Simulation summary

Rb2CrPu3O12 (C2/m)
functional: r2SCAN+U
magnetization M: 0.4 μB/atom

La2O2(CN2) (P-3m1, trigonal)
functional: r²SCAN
K0: 105 GPa

Ca2Ni4Ga3Si (P-4m2, tetragonal)
functional: r²SCAN
(ρλ)_max (worst transport axis): 24.9 ×10⁻¹⁶ Ω m²
degree of spin polarization of the current: 18 %

Cr2CAs (P6_3/mmc, hexagonal)
functional: r²SCAN
absorption cross section per unit volume of a small sphere in water from 400 to 700 nm: 12 μm²/μm³
absorption cross section per unit volume of a small sphere in water from 700 to 1350 nm: 3.5 μm²/μm³